Relaxed structures from a DFT study of the aqueous cleavage of the Si-O bond of Si(OH)3-OSi(NH2)3 (a cluster model of silicon oxynitride) by HF; 3 further explicit waters

They can include metastable forms and fragments. Learned potentials proposed many of the starting structures.

The reactants' complex (1 F, 16 H, 3 N, 7 O and 2 Si atoms, singlet), relaxed in B3LYP-D4 in a continuum of water:
29
pbc="F F F"
N 3.073 0.103 -1.063
Si 1.537 0.545 -0.527
N 1.477 2.195 -0.195
N 0.435 0.045 -1.89
O 0.871 -0.286 0.697
Si 0.117 -0.464 2.136
O -0.475 0.974 2.619
O -0.989 -1.647 2
O 1.14 -1.01 3.292
F -2.017 0.768 -1.185
O -0.208 -2.75 -1.712
O -2.31 -1.619 -0.327
O -1.675 2.431 0.746
H 3.908 0.399 -0.561
H 3.234 -0.764 -1.573
H 0.688 2.604 0.303
H 1.946 2.874 -0.79
H 0.348 -0.993 -1.96
H 0.727 0.402 -2.806
H -0.948 1.542 1.945
H -1.532 -1.671 1.166
H -1.858 1.805 -0.017
H -2.541 2.767 1.022
H 0.354 -3.204 -1.067
H -1.005 -2.471 -1.202
H -2.285 -0.672 -0.666
H -3.234 -1.908 -0.367
H -0.55 0.39 -1.698
H 1.771 -0.386 3.68

The products' complex (1 F, 16 H, 3 N, 7 O and 2 Si atoms, singlet), relaxed in B3LYP-D4 in a continuum of water:
29
pbc="F F F"
N 2.126 0.029 -0.088
Si 0.829 1.105 -0.5
N 0.419 1.751 1.208
N 1.357 2.419 -1.434
O -0.481 0.396 -1.022
Si -0.059 -1.974 2.214
O -0.748 -2.988 1.155
O 1.515 -1.679 1.967
O -0.886 -0.579 2.37
F -0.114 -2.742 3.628
O -1.734 1.234 -3.245
O -2.621 0.066 0.511
O -0.641 -2.222 -1.371
H 2.387 -0.616 -0.838
H 2.986 0.475 0.242
H 0.007 1.004 1.801
H -0.268 2.514 1.171
H 0.7 3.088 -1.83
H 2.28 2.829 -1.311
H -0.705 -2.748 0.181
H 1.76 -1.053 1.215
H -1.655 -0.408 1.744
H 1.237 2.123 1.707
H -1.064 1.259 -3.944
H -1.241 0.93 -2.435
H -3.139 -0.666 0.144
H -1.866 0.207 -0.132
H -0.54 -1.227 -1.29
H 0.161 -2.528 -1.82

An intermediate (1 F, 16 H, 3 N, 7 O and 2 Si atoms, singlet), relaxed in B3LYP-D4 in a continuum of water:
29
pbc="F F F"
N -2.758 -0.286 0.032
Si -1.457 0.79 -0.014
N -0.695 1.009 1.651
N -2.035 2.353 -0.332
O -0.219 0.204 -0.838
Si 0.311 -1.103 -1.829
O -0.14 -2.227 -0.641
O -0.762 -0.685 -3.052
O 1.883 -0.479 -1.802
F 0.891 -2.443 -2.818
O 0.661 -1.514 1.851
O 2.751 0.051 0.772
O 1.692 2.516 1.257
H -3.655 -0.047 0.447
H -2.619 -1.29 -0.046
H -0.29 0.107 1.97
H -1.353 1.336 2.367
H -2.673 2.508 -1.11
H -1.453 3.172 -0.172
H 0.046 -3.143 -0.894
H -0.71 -1.278 -3.815
H 2.514 -1.025 -2.293
H 0.106 1.68 1.619
H 0.356 -1.891 0.987
H 0.683 -2.251 2.478
H 2.128 -0.52 1.272
H 2.499 -0.108 -0.169
H 2.166 1.658 1.095
H 2.131 2.909 2.026
